Simulation summary

Al₂NP (P3m1, no. 156) by PET-OMat-S (machine-learned potential) => formation energy per atom -0.7 eV atom⁻¹
Ge₉Si (R3m, no. 160) by HSE => computed E_gap 0.9 eV
MoNbCN (Pmm2, no. 25) by GGA-PBE (remark: doubtful: it includes the strain energy of another functional's geometry) => formation energy per atom -0.6 eV atom⁻¹
TaNbO₅ (Cm, no. 8), biaxially strained by -2.25% in the (001) plane by GGA-PBE => effective mass of electrons 0.83 m_0
AlBNP (P-6m2, no. 187) by LDA => formation energy per atom -0.6 eV atom⁻¹
W₂S₃Te (P3m1, no. 156) by rev-vdW-DF2 => volume 20 Å^3/atom
ZnPbSSe (R3m, no. 160) by PET-MAD-S 1.6 (machine-learned potential) => stiffness matrix element C11 74.55 GPa, stiffness matrix element C12 43.63 GPa, stiffness matrix element C13 5.00 GPa, stiffness matrix element C33 17.72 GPa, stiffness matrix element C44 -2.46 GPa
ZnBi₂O₆ (P4₂/mnm, no. 136), biaxially strained by +1% in the (001) plane by PET-OMat-S (machine-learned potential) => volume 14 Å^3/atom
BaMnSb₂ (I4/mmm, no. 139), +1.5% axial strain in the [110] direction by GGA-PBE => mean transverse normal strain -0.363 %
SnHfO3 (R-3), -3% biaxial strain in the (0001) plane by r2SCAN+rVV10 => effective mass of electrons 0.97 m_0
Ga₃PAs₂ (Cm, no. 8), -2.4% axial strain in the [001] direction by GFN1-xTB (tight binding) => volume 23 Å^3/atom
W₂TiN₃ (P-6m2, no. 187) by GGA-PBEsol => volume 10 Å^3/atom